At the BEEF-vdW on rescaled rev-vdW-DF2 geometries level, Ir in place of one Si atom 2.6 Å below the Si/Ti-terminated Ti5Si3(0001) surface (remark: the same calculation in rev-vdW-DF2 missed its lab check on pure metals; not fully relaxed) shows a substitution energy (Ir taken from solid Ir, Si returned to solid Si) of 0.45 eV.
At the PBEsol on r²SCAN geometries level, P substituted at the Ta position in non-crystalline Ta₇₅Si₂₅ (averaged over sites) (remark: not checked against measurements; a learned potential made the glass) shows a substitution energy (against bulk P and bulk Ta) of -0.42 eV.
At the BEEF-vdW on rescaled rev-vdW-DF2 geometries level, substitutional Pd at a site 4.6 Å below the Mo(100) surface (remark: the same calculation in rev-vdW-DF2 missed its lab check on pure metals) shows a substitution energy (Pd taken from solid Pd, Mo returned to solid Mo) of 0.89 eV.
At the r²SCAN+rVV10 on rescaled rev-vdW-DF2 geometries level, a single Br_Ti substitution 2.2 Å below the (100) surface of TiN (remark: the same calculation in rev-vdW-DF2 missed its lab check on pure metals; metastable, as a structure with a displaced host atom lies over 1 eV lower) shows a substitution energy (Br taken from gaseous HBr minus ½ H2, Ti returned to solid Ti) of 10.93 eV and a segregation energy (from the like site 4.2 Å deep, negative if this site is favored) of 0.85 eV.
According to rev-vdW-DF2, one substitutional Rh at a first-layer Si site on Si/Ti-terminated TiSi₂(131) (C54 structure) (axis convention a < b < c) (remark: this method missed its lab check on pure metals) has a substitution energy (Rh taken from solid Rh, Si returned to solid Si) of 0.46 eV and a segregation energy (from the like site 4.6 Å deep, negative if this site is favored) of -0.52 eV.
At the r²SCAN+rVV10 on rescaled rev-vdW-DF2 geometries level, Nb in place of one Al atom 2.2 Å below the Al/Rh-terminated RhAl(110) surface (remark: the same calculation in rev-vdW-DF2 missed its lab check on pure metals) shows a substitution energy (Nb taken from solid Nb, Al returned to solid Al) of 1.41 eV and a segregation energy (from the like site 4.3 Å deep, negative if this site is favored) of -0.54 eV.
According to PBEsol on r²SCAN geometries, Hf substituted at the W position in non-crystalline W₂C (averaged over sites) (remark: not checked against measurements; a learned potential made the glass) has a substitution energy (against bulk Hf and bulk W) of -1.15 eV.
According to r2SCAN, Pt on Ni's site in amorphous Ni60Nb40 (mean over sites) (remark: not checked against measurements; a learned potential made the glass; only 2 sites gave a value) has a substitution energy (against bulk Pt and bulk Ni) of -0.62 eV.
At the r2SCAN level, Ge substituted at the Ta position in non-crystalline Ru₃₇Ta₃₇N₂₆ (averaged over sites) (remark: not checked against measurements; a learned potential made the glass; only 2 sites gave a value) shows a substitution energy (against bulk Ge and bulk Ta) of 2.20 eV.
At the r2SCAN level, Bi substituted at the W position in non-crystalline Ni₅₅W₄₅ (averaged over sites) (remark: not checked against measurements; a learned potential made the glass; only 1 site gave a value) shows a substitution energy (against bulk Bi and bulk W) of 2.11 eV.
According to r²SCAN+rVV10 on rescaled rev-vdW-DF2 geometries, substitutional F on one Al site 5.7 Å below the Al-terminated NiAl(100) surface (optimized geometry has F off its nominal site) (remark: the same calculation in rev-vdW-DF2 missed its lab check on pure metals; the clean slab may be magnetic) has a substitution energy (F taken from gaseous HF minus ½ H2, Al returned to solid Al) of 3.90 eV.
At the r²SCAN+rVV10 on rescaled rev-vdW-DF2 geometries level, substitutional Br replacing one N atom at a depth of 0.8 Å beneath the N-terminated ε-TaN(10-11) surface (optimized geometry has Br off its nominal site) (remark: the same calculation in rev-vdW-DF2 missed its lab check on pure metals; metastable, as the impurity lies lower away from the site) shows a substitution energy (Br taken from gaseous HBr minus ½ H2, N returned to gaseous NH3 minus 3/2 H2) of -0.32 eV and a segregation energy (from the like site 4.8 Å deep, negative if this site is favored) of -8.20 eV.
At the r²SCAN+rVV10 on rescaled rev-vdW-DF2 geometries level, Zn in place of one Si atom 3.4 Å below the Si/Ti-terminated TiSi(210) surface (axes b < c < a) (remark: the same calculation in rev-vdW-DF2 missed its lab check on pure metals) shows a substitution energy (Zn taken from solid Zn, Si returned to solid Si) of 1.27 eV and a segregation energy (from the like site 5.0 Å deep, negative if this site is favored) of 0.09 eV.
At the r2SCAN level, Pt on W's site in amorphous W39Si23N38 (mean over sites) (remark: not checked against measurements; a learned potential made the glass) shows a substitution energy (against bulk Pt and bulk W) of -0.23 eV.
At the r2SCAN level, Be substituted at the Ru position in non-crystalline Ru₇₂B₂₈ (averaged over sites) (remark: not checked against measurements; a learned potential made the glass) shows a substitution energy (against bulk Be and bulk Ru) of -0.57 eV.
At the r2SCAN level, In on W's site in amorphous W39Si23N38 (mean over sites) (remark: not checked against measurements; a learned potential made the glass) shows a substitution energy (against bulk In and bulk W) of 1.19 eV.
According to rev-vdW-DF2, Nb substituting for one Co atom at a depth of 3.0 Å in Co/Si-terminated CoSi(100) (remark: this method missed its lab check on pure metals; the clean slab may be magnetic) has a substitution energy (Nb taken from solid Nb, Co returned to ferromagnetic solid Co) of 1.93 eV.
At the r2SCAN level, P substituted at the Zr position in non-crystalline ZrB₂ (averaged over sites) (remark: not checked against measurements; a learned potential made the glass) shows a substitution energy (against bulk P and bulk Zr) of 3.01 eV.
At the rev-vdW-DF2 level, the Co/Si-terminated (110) face of CoSi₂ with one hafnium atom substituted at a top-layer cobalt site (optimized geometry has Hf off its nominal site) (remark: this method missed its lab check on pure metals) shows a substitution energy (Hf taken from solid Hf, Co returned to ferromagnetic solid Co) of 0.46 eV and a segregation energy (from the like site 3.8 Å deep, negative if this site is favored) of -1.89 eV.
According to r2SCAN, Ti substituted at the Ir position in non-crystalline Ir₄₅Ta₅₅ (averaged over sites) (remark: not checked against measurements; a learned potential made the glass; only 2 sites gave a value) has a substitution energy (against bulk Ti and bulk Ir) of 0.44 eV.
At the BEEF-vdW on rescaled rev-vdW-DF2 geometries level, substitutional Nb at a top-layer Ru site of Al/Ru-terminated RuAl(110) (remark: the same calculation in rev-vdW-DF2 missed its lab check on pure metals) shows a substitution energy (Nb taken from solid Nb, Ru returned to solid Ru) of 0.14 eV and a segregation energy (from the like site 4.2 Å deep, negative if this site is favored) of -0.42 eV.
According to PBEsol on r²SCAN geometries, Re substituted at the Ti position in non-crystalline Ti₄₇N₃₃O₂₀ (averaged over sites) (remark: not checked against measurements; a learned potential made the glass) has a substitution energy (against bulk Re and bulk Ti) of 3.62 eV.
At the BEEF-vdW on rescaled rev-vdW-DF2 geometries level, one Zr solute atom at a top-plane substitutional site of the Ru(10-15) stepped surface (remark: the same calculation in rev-vdW-DF2 missed its lab check on pure metals) shows a substitution energy (Zr taken from solid Zr, Ru returned to solid Ru) of -1.73 eV and a segregation energy (from the like site 3.9 Å deep, negative if this site is favored) of -1.06 eV.
At the r²SCAN+rVV10 on rescaled rev-vdW-DF2 geometries level, one Sc-for-Si substitution 4.4 Å deep in tetragonal MoSi₂(112) with Si termination (remark: the same calculation in rev-vdW-DF2 missed its lab check on pure metals) shows a substitution energy (Sc taken from solid Sc, Si returned to solid Si) of 0.91 eV.